Computed values

formula, symmetry, case, method, remark, result
trigonal SnPb3Cd2S6, "P3m1, No. 156", -, DFT (LDA), -, orientationally averaged effective hole mass (harmonic average) 0.231 m_0
tetragonal Na2HI, "P4/mmm, No. 123", -, PBEsol+D3, -, orientationally averaged effective hole mass (harmonic average) 1.168 m_0; modulus of rigidity (Hill average) 12.07 GPa; Young's modulus (Voigt–Reuss–Hill average) 30.26 GPa; elastic constant C11 39.56 GPa; elastic constant C12 16.01 GPa
Ca3HfMn2O9, P-3m1, on the lattice of Sr3HfMn2O9, DFT-PBEsol, doubtful, orientationally averaged effective hole mass (harmonic average) 3.170 m_0
monoclinic ZrS2O8, "C2/m, No. 12", -, DFT (LDA), doubtful: it relaxed to a cell whose proportions differ from the given one's by over 8%, orientationally averaged effective hole mass (harmonic average) 4.978 m_0
In2O3, Pbcn, +2.4% shear strain between [001] and [010], DFT-PBEsol, doubtful, orientationally averaged effective hole mass (harmonic average) 2.272 m_0
rhombohedral Sn3HfS7Se, "R3m, No. 160", biaxially strained by -2.4% in the (0001) plane, DFT (r2SCAN), -, orientationally averaged effective hole mass (harmonic average) 0.791 m_0; ΔE vs. the undeformed cell 9.433 meV atom⁻¹; avg. in-plane stress (+ = tension) -2.668 GPa
orthorhombic Al4CO4, "Cmc21, No. 36", under +4.5% shear between [010] and [100], DFT-PBEsol, doubtful, orientationally averaged effective hole mass (harmonic average) 4.766 m_0
triclinic C6H6N2O2Te, "P-1, No. 2", at 1 GPa, rVV10, doubtful, orientationally averaged effective hole mass (harmonic average) 1.927 m_0
rhombohedral PtSn3S7Te, "R3m, No. 160", -, HLE17, -, orientationally averaged effective hole mass (harmonic average) 0.997 m_0
rhombohedral InLuO3, "R3c, No. 161", using the LuBiO3 cell parameters, optB88-vdW, doubtful, orientationally averaged effective hole mass (harmonic average) 0.672 m_0
tetragonal SnMg2SiN4, "I-42m, No. 121", at 4.5 GPa, TPSS, -, orientationally averaged effective hole mass (harmonic average) 1.350 m_0
tetragonal InNa2H5, "P4/mmm, No. 123", -, N12, -, orientationally averaged effective hole mass (harmonic average) 0.780 m_0